Computed values

A (0001)-oriented slab of Mg4PdAu2 (approximately 15 Å thick, indexed in the ordered unit cell, with Ag on the outermost Mg sites) was studied in rev-vdW-DF2, where its work function equals 4.28 eV.
Within HSEsol, the NbNi2 (001) surface (space group I4/mmm) (15.6 Å thin film) is found to have a work function of 5.36 eV.
Within PBEsol, the TiIr5 (100) surface (space group Cmmm) (7.6 Å thin film) is found to have a work function of 5.08 eV.
the Au5Ag2 (001) surface (space group C2/c) (3.7 Å thin film) was studied in r2SCAN, where its work function equals 4.65 eV.
Within OFR2, the Ag4Al3 (110) surface (space group C2/m) (8.3 Å thin film) is found to have a work function of 4.22 eV.
Within PBEsol, the Na6MgSn2 (001) surface (space group C2/m) (9.2 Å thin film) is found to have a work function of 2.82 eV.
the Mn3Ge (0001) surface (space group P6_3/mmc) (8.2 Å thin film) was studied in PBEsol, where its work function equals 4.69 eV.
Within HSE12s+SOC, a (001) film of ThC (about 8 Å thick, with Nb for the outermost Th) is found to have a work function of 4.38 eV.